DFT results

Crystal	Symmetry	System	Method	Remark	Highest zone-center phonon frequency [cm⁻¹]
Tc₂As₃P₅	P1	-	PET-OMat-S (machine-learned potential)	without LO-TO splitting	434
Ta₅W	P3̄m1	-	PBEsol	without LO-TO splitting	180
Bi2OS2	Ibam	+3% shear strain between [100] and [001]	r²SCAN	without LO-TO splitting	449
CoPtCu10	C2/m	at 6 GPa	MACE-MPA-0 (machine-learned potential)	without LO-TO splitting	262
AlBP₂	Pmn2₁	-	PBEsol	without LO-TO splitting	684
TiFeB₂	Amm2	-	r²SCAN	without LO-TO splitting	827
MgCu₂Zn₃	P6/mmm	-	PBEsol	without LO-TO splitting	306
FrYO₂	P6₃/mmc	-	PET-MAD-S 1.6 (machine-learned potential)	without LO-TO splitting	490
TlInZnSiTe₄	I222	uniaxial strain ∥ [100]: +1.5%	HSE06	without LO-TO splitting	357
MoPt₃Zn₂	P4/mmm	-	HSE06	without LO-TO splitting	233
ZrTiTe₄	P2/m	at 1.5 GPa	r²SCAN+D3(BJ)	without LO-TO splitting	259
Ga₂TeS	R3m	-	PET-OMat-S (machine-learned potential)	without LO-TO splitting	195